Calculated properties

Hf2Fe3Si (P63/mmc) | r²SCAN | total magnetic moment per atom 0.74 μB/atom
orthorhombic Cs₃SF (Pnma) | GGA-PBE | total magnetic moment per atom 0.00 μB/atom
trigonal Ti₂C (P-3m1) | r²SCAN | total magnetic moment per atom 0.00 μB/atom
monoclinic La₄Pb₅ (C2/m) | r²SCAN | total magnetic moment per atom 0.00 μB/atom
rhombohedral Ca₂BiInO₆ (R-3) | r2SCANh | total magnetic moment per atom 0.00 μB/atom
BaMnIrO6 (P312) | r²SCAN | total magnetic moment per atom 0.00 μB/atom
orthorhombic Ca₅Mn₂O₈ (Immm) | r²SCAN | total magnetic moment per atom 0.00 μB/atom
rock-salt YSb (Fm-3m) | r2SCAN+rVV10 | total magnetic moment per atom 0.00 μB/atom
orthorhombic YB₂C (Pbam) | r2SCAN+rVV10 | total magnetic moment per atom 0.00 μB/atom
monoclinic ZnBe₂O₃ (Cc) | r2SCANh | total magnetic moment per atom 0.00 μB/atom
monoclinic LiMnO₂ (P2₁/m) | r2SCAN+U+rVV10 | total magnetic moment per atom 0.00 μB/atom
Heusler Ni₂NbGa (Fm-3m) | GGA-PBE | total magnetic moment per atom 0.00 μB/atom